Computed values

| formula | symmetry | case | functional | remark | result |
|---|---|---|---|---|---|
| hexagonal boron nitride | - | C on the N site, net spin 0 μB at charge +1 and 1 μB at charge 0 | r2SCAN | one charge would lose its carrier to a band; this method missed its lab check | (+/0) level relative to the valence band maximum -0.17 eV; (+/0) level's depth below the conduction band minimum 4.96 eV |
| zinc-blende SiGe | - | H interstitial paired with a Si vacancy defect, an ordered alloy, net spin 0 μB at charge +1 and 1 μB at charge 0 | HISS | this method missed its lab check | (+/0) level relative to the valence band maximum 0.24 eV; (+/0) level's depth below the conduction band minimum 1.12 eV |
| α-alumina | No. 167 | Ta interstitial, net spin 0 μB at charge +3 and 1 μB at charge +2, in a metastable form at charge +2 | HSE06 | one charge is never the lowest (negative U); it has rearranged away from the named sites | (3+/2+) level relative to the valence band maximum 5.41 eV; (3+/2+) level's depth below the conduction band minimum 2.70 eV |
| interstitial Cl inside the layer in free-standing monolayer ZrNCl (β) | - | - | HSE06 | the same atoms are lower as another defect; its charges may be different centres; a charge is only barely stable; such values missed their lab check | (2+/+) level relative to the valence band maximum 0.12 eV; (2+/+) level's depth below the conduction band minimum 2.77 eV; absolute (+2/+1) transition level (vacuum level = 0) -7.30 eV |
| O interstitial in amorphous Ga-Zn-O (Ga:Zn = 2:1) | - | at a site where it rests at charge 0 as a peroxide ion, with O bonded to Ga at 1.95 Å, Zn at 2.03 Å, Ga at 2.03 Å, and O bonded to Ga at 1.99 Å, Zn at 2.22 Å | HSE06 (relaxed in HSE06) | a learned potential made the glass; not checked against measurements, and a related check on crystals missed; one site in one model; includes a lasting rearrangement of the glass | (0/2−) level relative to the valence band maximum 1.43 eV |
| monoclinic GaAl₇N₈ | No. 8 | Ir on the Al site, an ordered alloy, on the 4b site with 4 N neighbours at a mean 1.89 Å | r2SCAN with HSE06 band edges | spin-orbit coupling matters here, and is left out; less sure for a partly filled d or f shell; the host's gap may be too narrow | (−/2−) level relative to the valence band maximum 4.41 eV; (−/2−) level's depth below the conduction band minimum 0.82 eV |
| wurtzite GaN | P63mc | Be on Ga's site next to Zn on Ga's site, net spin 1 μB at charge -1 and 0 μB at charge -2 | HSE06 | the pair isn't bound at some charges | (−/2−) level relative to the valence band maximum 1.05 eV; (−/2−) level's depth below the conduction band minimum 2.16 eV |
| monoclinic hafnium oxide | No. 14 | P on the O site, on the 4e site with 3 Hf + 1 O neighbours at a mean 2.19 Å | DD-RSH-CAM | an unsure finite-size correction; this method missed its lab check | (7+/5+) level relative to the valence band maximum 2.79 eV; (7+/5+) level's depth below the conduction band minimum 4.05 eV |
| hexagonal La2O3 | P-3m1 | F on O's site next to a vacancy of O, in its lowest form at each charge | r2SCAN | the spin is unsure; one charge would lose its carrier to a band; not checked against measurements | (2−/3−) level relative to the valence band maximum 4.33 eV; linear pressure coefficient of ε(-2/-3) − E_VBM 21 meV/GPa; pressure coefficient of the (-2/-3) transition level relative to the conduction band, as depth below the CBM -20 meV/GPa |
| monoclinic zirconia | - | La on the Zr site, net spin 1 μB at charge 0 and 0 μB at charge -1 | r2SCAN | the same atoms are lower as another defect; this method missed its lab check | (0/−) level relative to the valence band maximum 0.17 eV; (0/−) level's depth below the conduction band minimum 3.99 eV |
| 4H-silicon carbide | No. 186 | H interstitial paired with Ga on the Si site, in its lowest form at each charge | DD-r2SCAN | the pair may not be bound; its two charges lie on unlike sites or axes; not checked against measurements | (0/2−) level relative to the valence band maximum 2.70 eV; linear pressure coefficient of ε(0/-2) − E_VBM 0 meV/GPa; pressure coefficient of the (0/-2) transition level relative to the conduction band, as depth below the CBM 3 meV/GPa |
| additional rhodium atom in the amorphous Y₂Si₂O₇ matrix | - | mean over cells' lowest sites | r2SCAN | not checked against measurements; a learned potential made the glass | (3+/2+) level relative to the valence band maximum 0.89 eV; (2+/+) level relative to the valence band maximum 1.89 eV; (+/−) level relative to the valence band maximum 2.85 eV |
| alpha-GeSe | Pnma | Nb on Ge's site | HSE06 | less sure for a partly filled d or f shell | (+/0) level relative to the valence band maximum 0.48 eV; (+/0) level's depth below the conduction band minimum 0.89 eV; (0/−) level relative to the valence band maximum 1.23 eV; (0/−) level's depth below the conduction band minimum 0.13 eV |
| magnesium aluminate spinel | - | W on the Al site | r2SCAN with HSE06 band edges | spin-orbit coupling matters here, and is left out; less sure for a partly filled d or f shell; the host's gap may be too narrow | (2+/+) level relative to the valence band maximum 2.95 eV; (2+/+) level's depth below the conduction band minimum 4.23 eV; (+/0) level relative to the valence band maximum 4.05 eV; (+/0) level's depth below the conduction band minimum 3.14 eV; (0/−) level relative to the valence band maximum 6.69 eV; (0/−) level's depth below the conduction band minimum 0.49 eV |
| additional nickel atom in the amorphous In₂O₃ matrix | - | mean over cells' lowest sites | PBEsol on r2SCAN geometries | not checked against measurements; a learned potential made the glass; charge or spin leaves the guest in some cells; an electronic state is unsure; this method may prefer other sites | (3+/2+) level relative to the valence band maximum 0.52 eV |
| diamond cubic Si | Fd-3m | Pt on Si's site next to interstitial F, in its lowest form at each charge | r2SCAN | - | (+/0) level relative to the valence band maximum 0.45 eV; linear pressure coefficient of ε(+1/0) − E_VBM 25 meV/GPa; pressure coefficient of the (+1/0) transition level relative to the conduction band, as depth below the CBM -43 meV/GPa |